Simulation summary

With GGA-PBEsol, we obtain for a neutral strontium self-interstitial (Sr_i) in Sr8ZnBi5 in I-4 (28 atoms per supercell, pure elements as reference) (remark: doubtful: a label or description may not fit the structure that was computed) a defect formation energy of 0.97 eV.
Calculations on a neutral cesium monovacancy (V_Cs) in CsNa2SbSe4 in I-42m (32 atoms per supercell, pure elements as reference) with DFT-LDA (remark: doubtful: it includes the strain energy of another functional's geometry) yield a defect formation energy of 4.24 eV.
With r2SCAN+D3(BJ)-ATM, we obtain for a neutral iridium antisite on the tantalum site (Ir_Ta) in Ta2Ir2Au in P4/mbm (30 atoms per supercell, pure elements as reference) a defect formation energy of 1.21 eV.
With r²SCAN, we obtain for a neutral Ga vacancy (5-fold site) in La2Rh4ZnGa3 in P-4m2 (30-atom cell, from the pure elements) a defect formation energy of 2.53 eV.
Calculations on a neutral indium antisite on the aluminum site (In_Al) in In2AlPAs2 in P-3m1 (24 atoms per supercell, pure elements as reference) with SevenNet-l3i5 (machine-learned potential) yield a defect formation energy of 0.65 eV.
Calculations on a neutral platinum monovacancy (V_Pt) (site 1 of 5) in WRhPt14 in P4/mmm (32 atoms per supercell, pure elements as reference) with HSE (remark: doubtful: it includes the strain energy of another functional's geometry) yield a defect formation energy of 1.24 eV.
With HSE, we obtain for a neutral Al vacancy (site 2 of 7) in GaAl7Sb8 in P1 (48-atom cell, from the pure elements) (remark: doubtful: it includes the strain energy of another functional's geometry) a defect formation energy of 3.71 eV.
Calculations on a neutral rhodium antisite on the platinum site (Rh_Pt) in RhPt3Al4 in R3 (32 atoms per supercell, pure elements as reference) with SevenNet-0 (machine-learned potential) yield a defect formation energy of -0.10 eV.
With r2SCAN+SOC, we obtain for a neutral interstitial hydrogen atom (H_i) in Pt3Cu2Al10 in I4/mmm (30 atoms per supercell, pure elements as reference) (remark: doubtful: it includes the strain energy of another functional's geometry) a defect formation energy of 0.63 eV.
Calculations on a neutral Si interstitial in TiSi3O8 in P3 (36-atom cell, from the pure elements) with GGA-PBEsol yield a defect formation energy of 3.17 eV.
With GGA-PBEsol, we obtain for a neutral H interstitial in YSc4InN6 in P-3m1 (36-atom cell, from the pure elements) a defect formation energy of 0.57 eV.
Calculations on a neutral In-on-P antisite in InGaPSb in I212121 (32-atom cell, from the pure elements) with OFR2 (remark: doubtful: it includes the strain energy of another functional's geometry) yield a defect formation energy of 1.71 eV.